At the hybrid DFT (HSE06) level, rhombohedral strontium cadmium rhodium oxide Sr3CdRhO6 [R-3c, rhombohedral] shows a computed VBM–CBM gap of 1.4 eV. At the hybrid DFT (HSE06) level, C5H5BClNO2 [P21/c] shows a computed VBM–CBM gap of 4.9 eV. At the hybrid DFT (HSE06) level, Y3Ge6N11 [P4bm] shows a computed VBM–CBM gap of 4.0 eV. According to r²SCAN+rVV10, rhombohedral TiHSeBr [R3m, rhombohedral] has a computed VBM–CBM gap of 1.2 eV. According to hybrid DFT (HSE06), cubic Ti-Pt-Cu-Ga compound TiPtCuGa [F-43m, cubic] has a computed VBM–CBM gap of 0.0 eV. According to r²SCAN+rVV10, Ba2CeAcSe4 [P2/m] has a computed VBM–CBM gap of 0.0 eV. At the hybrid DFT (HSE06) level, orthorhombic Ba2GeSe [Cmcm, orthorhombic] shows a computed VBM–CBM gap of 0.0 eV. At the hybrid DFT (HSE06) level, Rb2SnVI6 [Fm-3m] shows a computed VBM–CBM gap of 3.0 eV. According to hybrid DFT (HSE06), YZnPO [R-3m] has a computed VBM–CBM gap of 2.0 eV. At the DFT (r2SCAN) level, tetragonal La-Ru-Pt compound La2RuPt [P4/mmm, tetragonal] shows a computed VBM–CBM gap of 0.0 eV. According to hybrid DFT (HSE06), Tl2Ge3Br8 [C2/m] has a computed VBM–CBM gap of 2.9 eV. At the hybrid DFT (HSE06) level, double perovskite MgBa2TeO6 shows a computed VBM–CBM gap of 3.9 eV. At the DFT (r2SCAN) level, tetragonal Fe-Ni-Cu compound Fe4Ni15Cu [P4/mmm, tetragonal] shows a computed VBM–CBM gap of 0.0 eV. At the DFT (r2SCAN) level, cubic Nd-Cu-In compound NdCu2In [Fm-3m, cubic] (remark: 4f levels left out) shows a computed VBM–CBM gap of 0.0 eV. According to hybrid DFT (HSE06), monoclinic VSbSe4 [C2/m, monoclinic] has a computed VBM–CBM gap of 0.6 eV. According to DFT (r2SCAN), tetragonal La-Pd-Ga-Al compound La2PdGa3Al4 [P-4m2, tetragonal] has a computed VBM–CBM gap of 0.0 eV. At the hybrid DFT (HSE06) level, orthorhombic Au2SrSiS4 [I222, orthorhombic] shows a computed VBM–CBM gap of 1.6 eV. According to r²SCAN+rVV10, orthorhombic CuP4S3I [Cmce, orthorhombic] has a computed VBM–CBM gap of 1.7 eV. According to hybrid DFT (HSE06), C2H12F6N2Si [Pnnm] has a computed VBM–CBM gap of 9.3 eV. According to hybrid DFT (HSE06), monoclinic sodium neodymium thulium selenide Na3NdTm2Se6 [C2/m, monoclinic] (remark: 4f levels left out) has a computed VBM–CBM gap of 2.6 eV. According to hybrid DFT (HSE06), monoclinic calcium aluminum titanium oxide Ca3Al2TiO8 [P2_1, monoclinic] has a computed VBM–CBM gap of 4.8 eV. At the hybrid DFT (HSE06) level, trigonal strontium calcium phosphide SrCa2P2 [P-3m1, trigonal] shows a computed VBM–CBM gap of 2.3 eV. At the hybrid DFT (HSE06) level, rhombohedral lutetium cobalt oxide LuCoO2 [R-3m, rhombohedral] shows a computed VBM–CBM gap of 2.0 eV. At the DFT (r2SCAN) level, CaIrAl2 [Pnma] shows a computed VBM–CBM gap of 0.0 eV.